bare Ru(0001) slab, reaction MoCp2H2 → C10H11Mo* + H* (by C-H scission; MoCp2H2 = bis(cyclopentadienyl)dihydridomolybdenum), lateral cell area 1.01 nm², under 10 Pa of gas; transition-state theory on r2SCAN+rVV10 (remark: this method missed its lab check on sticking probabilities; assumes that the H is carried off; crowded by its periodic images; the adsorbed molecule has a nearly broken bond); log10 of the net rate per site in s⁻¹, ignoring competing reactions (150 °C) 3.9; log10 of the net rate per site in s⁻¹, ignoring competing reactions (250 °C) 4.2; log10 of the net rate per site in s⁻¹, ignoring competing reactions (350 °C) 4.1; log10 of the net rate per site in s⁻¹, ignoring competing reactions (450 °C) 4.1